DFT results

Fe6Co4NiPd (I4/mmm) by PW91 (remark: doubtful: it includes the strain energy of another functional's geometry) → excess enthalpy over a mechanical mixture of P4/mmm Fe3Co2Ni and P4/mmm Fe3Co2Pd 16.19 meV atom⁻¹